{"compound": "triclinic cesium hydrogen monofluorophosphate", "space_group": "P-1, #2", "method": "r2SCAN shifted to the HSE06 gap", "principal refractive index at 589 nm (49° from a)": 1.48, "refractive index n at 7° from [010] (λ = 589 nm)": 1.51, "n (λ = 589 nm, E at 36° to c)": 1.56}
{"compound": "LaMg2GaN", "space_group": "Cmcm", "method": "r²SCAN", "mean La Bader volume [Å^3]": 22.3, "mean Mg Bader volume [Å^3]": 6.6, "mean Ga Bader volume [Å^3]": 40.5, "mean N Bader volume [Å^3]": 19.4}
{"compound": "triclinic lithium calcium mercury fluoride (LiCa2HgF8)", "space_group": "P-1, #2", "method": "r²SCAN", "valence-band effective DOS at room temperature [cm^-3]": 6.5e+20, "energy separation to the next valence band of the same spin [eV]": 0.01, "ΔE to VB top of opposite spin [eV]": 0.02}
{"compound": "trigonal calcium tin vanadium fluoride (CaSnVF6)", "space_group": "P-31c, #163", "method": "r2SCAN+U", "Vzz(Ca) [×10²¹ V/m²]": 2.46, "electric field gradient asymmetry η at the calcium nucleus": 0.00, "absolute value of eQV_zz/h at the calcium nucleus [MHz]": 2.43, "highest nuclear quadrupole resonance frequency of calcium [MHz]": 0.520, "Vzz(Sn) [×10²¹ V/m²]": 0.47, "electric field gradient asymmetry η at the tin nucleus": 0.00}
{"compound": "orthorhombic nickel tin antimonide (NiSnSb)", "space_group": "Pmn2_1, #31", "method": "r²SCAN", "bandwidth of hyperbolic dispersion [eV]": 0.19, "mean ε2 over 800–2500 nm (interband only, no Drude term)": 27}
{"compound": "orthorhombic AgAu4Al intermetallic", "space_group": "Cmmm, #65", "method": "r²SCAN", "unscreened free-carrier plasma energy ħω_p [eV]": 6.91, "lowest unscreened intraband plasma energy over electric-field directions [eV]": 6.66, "LSPR quality factor −ε′/ε″ (λ = 633 nm)": 1.8, "solar energy absorption of an opaque layer [%]": 21, "luminous transmittance of a 10 nm thick film [%]": 39, "bandwidth of hyperbolic dispersion [eV]": 0.00}
{"compound": "monoclinic CaNiIn intermetallic", "space_group": "C2/m, #12", "method": "r²SCAN", "absolute value of eQV_zz/h at the nickel nucleus [MHz]": 12.5, "highest nuclear quadrupole resonance frequency of nickel [MHz]": 6.24, "Vzz(In) [×10²¹ V/m²]": 9.67, "electric field gradient asymmetry η at the indium nucleus": 0.06, "absolute value of eQV_zz/h at the indium nucleus [MHz]": 180, "highest nuclear quadrupole resonance frequency of indium [MHz]": 30.1}
{"compound": "hexagonal nickel niobium sulfide (NiNb3S6)", "space_group": "P6_322, #182", "method": "r²SCAN", "CIELAB lightness L*": 67, "colour parameter a*": -4, "CIELAB b*": -5, "CIELAB chroma": 7}
{"compound": "BaAuAl6", "space_group": "P4/mmm", "method": "r²SCAN", "density of states at the Fermi energy including spin-orbit interaction [per eV per atom]": 0.24}
{"compound": "trigonal yttrium magnesium neptunium oxide (YMgNpO6)", "space_group": "P-31c, #163", "method": "r²SCAN", "theoretical VBM–CBM gap [eV]": 1.2}
{"compound": "monoclinic C7H7BN2O", "space_group": "P2_1/c, #14", "method": "HSE", "theoretical VBM–CBM gap [eV]": 3.8}
{"compound": "ZrCu3Ga", "space_group": "P21/m", "method": "r²SCAN", "minimum copper–gallium bond distance d_min [Å]": 2.43, "minimum Cu–Cu interatomic distance [Å]": 2.45, "minimum zirconium–copper bond distance d_min [Å]": 2.75}
{"compound": "Sr3Ca4Sn3N2", "space_group": "Cmmm", "method": "r²SCAN", "CIELAB lightness L*": 69, "colour parameter a*": 2, "CIELAB b*": -1, "CIELAB chroma": 2}
{"compound": "C8H6N2O3S", "space_group": "P212121", "method": "r2SCAN+rVV10", "Vzz(S) [×10²¹ V/m²]": -18.6, "electric field gradient asymmetry η at the sulfur nucleus": 0.12, "absolute value of eQV_zz/h at the sulfur nucleus [MHz]": 31.1, "highest nuclear quadrupole resonance frequency of sulfur [MHz]": 15.6}
{"compound": "monoclinic ReH2Br6", "space_group": "P2_1/c, #14", "method": "r2SCAN+rVV10", "energy above the convex hull [meV atom⁻¹]": 21, "crystal binding energy relative to isolated atoms [eV atom⁻¹]": 2.71, "crystallographic density Dx [g cm⁻³]": 5.05, "E_form (SOC) [eV atom⁻¹]": -0.305}
{"compound": "La2Ir2In", "space_group": "C2/c", "method": "r²SCAN", "occupation n_5s per In atom": 1.1, "DOS-weighted average of E − EF over occupied In 5s states [eV]": -6.03, "occupation n_5p per In atom": 2.1, "DOS-weighted average of E − EF over occupied In 5p states [eV]": -2.42}